rev-vdW-DF2 run on POCl3 in Pmn21 finished: median energy of the optical transitions = 9.383 eV
PBEsol run on CuAlF6 in P-3, -1.6% biaxial strain in the (0001) plane (remark: doubtful) finished: lattice constant a = 4.816 Å, lattice constant c = 13.00 Å, density = 3.903 g/cm³, mean distance to the nearest neighbour = 1.847 Å, shortest distance from Cu to its first shell of neighbours = 1.890 Å, longest distance from Cu to its first shell of neighbours = 1.907 Å
MACE-MPA-0 (machine-learned potential) run on Hf3FeCo2 in P-3m1 finished: elastic constant C44 = 63.29 GPa, Poisson's ratio (Hill average) = 0.307, longitudinal speed of sound in a polycrystal = 4.235 km/s, transverse speed of sound in a polycrystal = 2.236 km/s, elastic Debye temperature = 298.1 K
HSE06 run on NaLaZr2O6 in Pmn21 finished: theoretical band gap = 5.4 eV